Simulation summary

4H-SiC (P63mc), S on C's site next to interstitial N, in its lowest form at each charge by r2SCAN (remark: not checked against measurements) → lowest principal value of the elastic dipole (positive if it expands the crystal) (charge -1, Fermi level at the valence band top) 25.6 eV, middle principal value of the elastic dipole (positive if it expands the crystal) (charge -1, Fermi level at the valence band top) 27.6 eV, highest principal value of the elastic dipole (positive if it expands the crystal) (charge -1, Fermi level at the valence band top) 36.6 eV